{"compound": "4H-carborundum", "system": "Ni in an interstitial position (Ni_i), 4H polytype, charge +1, spin 1/2, about Cs symmetry, nucleus: C with 4 Si at 1.85 to 2.00 Å and 1 Ni at 1.95 Å, 1.95 Å from the atom with the most spin, mean of 2 alike", "method": "r²SCAN on HSE06 geometries", "remark": "in a test radical the isotropic part was over 25% off the all-electron value", "¹³C Fermi contact term a [MHz]": 7.31, "b(¹³C) (where A∥ = a + 2b) [MHz]": 7.15}
{"compound": "cubic diamond (carbon)", "system": "C interstitial (C_i), charge +1, spin 1/2, about D2 symmetry, nucleus: C with 4 C at 1.51 to 1.55 Å, 2.19 Å from the atom with the most spin, mean of 4 alike", "method": "hybrid DFT (HSE06)", "¹³C Fermi contact term a [MHz]": 9.94, "b(¹³C) (where A∥ = a + 2b) [MHz]": 0.85, "local spin population from Voronoi analysis [electrons]": 0.003, "s-projected spin magnetization within the atom's PAW sphere [electrons]": 0.001}
{"compound": "α-aluminum(III) oxide", "system": "vacancy-C pair (VAl–CAl), charge -1, spin 1/2, about C1 symmetry, nucleus: C with 3 O at 1.28 to 1.29 Å, part of the defect, 2.88 Å from the atom with the most spin", "method": "hybrid DFT (HSE06)", "¹³C Fermi contact term a [MHz]": 0.00, "b(¹³C) (where A∥ = a + 2b) [MHz]": 0.69, "local spin population from Voronoi analysis [electrons]": 0.000}
{"compound": "monoclinic HfO2", "space_group": "P21/c", "system": "C on O's site next to N on O's site, charge +2, spin 1/2, on the O site with 3 Hf at a mean 2.08 Å and the O site with 3 Hf at a mean 2.08 Å, about C1 symmetry, nucleus: C with 1 N at 1.24 Å and 2 Hf at 2.27 to 2.38 Å, part of the defect and with the most spin", "method": "r²SCAN on HSE06 geometries", "remark": "in a test radical the isotropic part was over 25% off the all-electron value", "¹³C Fermi contact term a [MHz]": 43.3, "b(¹³C) (where A∥ = a + 2b) [MHz]": 42.0}
{"compound": "α-quartz silicon(IV) oxide", "system": "C-As pair (CSi–AsSi), charge 0, spin 1/2, about C1 symmetry, nucleus: C with 4 O at 1.38 to 1.40 Å, part of the defect, 2.95 Å from the atom with the most spin", "method": "hybrid DFT (HSE06)", "remark": "this charge is never the stable one", "¹³C Fermi contact term a [MHz]": -11.1, "b(¹³C) (where A∥ = a + 2b) [MHz]": 1.94, "local spin population from Voronoi analysis [electrons]": -0.001, "s-projected spin magnetization within the atom's PAW sphere [electrons]": -0.002, "integrated p spin density inside the atomic PAW sphere [electrons]": -0.003}
{"compound": "zincite (zinc monoxide)", "system": "C replacing O (CO), charge 0, spin 1, about C1 symmetry, nucleus: C with 4 Zn at 2.01 to 2.05 Å, part of the defect and with the most spin", "method": "r²SCAN on HSE06 geometries", "remark": "in a test radical the isotropic part was over 25% off the all-electron value", "¹³C Fermi contact term a [MHz]": 90.0, "b(¹³C) (where A∥ = a + 2b) [MHz]": -28.1}
{"compound": "zincblende Si0.5Ge0.5", "system": "vacancy-C pair (VSi–CSi), an ordered alloy, charge -1, spin 1/2, about Cs symmetry, nucleus: C with 4 Ge at 2.07 to 2.09 Å, part of the defect, 4.51 Å from the atom with the most spin", "method": "PBEsol on HSE06 geometries", "remark": "the ground state is unsure; may be spin-contaminated; rough, as it's sensitive to the k-mesh", "¹³C Fermi contact term a [MHz]": -2.31, "b(¹³C) (where A∥ = a + 2b) [MHz]": -0.23}
{"compound": "β-trisilicon tetranitride", "space_group": "No. 176", "system": "C in an interstitial position (C_i), charge +1, spin 1/2, about C1 symmetry, nucleus: C with 2 N at 1.36 to 1.50 Å and 1 Si at 1.82 Å, part of the defect and with the most spin", "method": "hybrid DFT (HSE06)", "¹³C Fermi contact term a [MHz]": 99.6, "b(¹³C) (where A∥ = a + 2b) [MHz]": 71.4, "local spin population from Voronoi analysis [electrons]": 0.671, "s-projected spin magnetization within the atom's PAW sphere [electrons]": 0.027, "integrated p spin density inside the atomic PAW sphere [electrons]": 0.377}
{"compound": "wurtzite aluminium nitride", "space_group": "No. 186", "system": "vacancy-C pair (VN–CN), charge -1, spin 1/2, about Cs symmetry, nucleus: C with 4 Al at 1.90 to 1.92 Å, part of the defect, 3.54 Å from the atom with the most spin", "method": "PBEsol on HSE06 geometries", "¹³C Fermi contact term a [MHz]": -2.84, "b(¹³C) (where A∥ = a + 2b) [MHz]": 0.10, "local spin population from Voronoi analysis [electrons]": -0.003}
{"compound": "c-elemental silicon", "system": "C-Pt pair (C_i–Pt_Si), charge +1, spin 1/2, about Cs symmetry, nucleus: C with 3 Si at 1.81 to 1.84 Å, part of the defect and with the most spin", "method": "hybrid DFT (HSE06)", "¹³C Fermi contact term a [MHz]": 57.3, "b(¹³C) (where A∥ = a + 2b) [MHz]": 49.0, "local spin population from Voronoi analysis [electrons]": 0.564, "s-projected spin magnetization within the atom's PAW sphere [electrons]": 0.018, "integrated p spin density inside the atomic PAW sphere [electrons]": 0.283}
{"compound": "cubic boron nitride", "system": "C replacing N (CN), charge 0, spin 1/2, about C3v symmetry, nucleus: C with 4 B at 1.56 to 1.74 Å, part of the defect and with the most spin", "method": "PBEsol on HSE06 geometries", "¹³C Fermi contact term a [MHz]": 13.5, "b(¹³C) (where A∥ = a + 2b) [MHz]": 31.8, "local spin population from Voronoi analysis [electrons]": 0.278}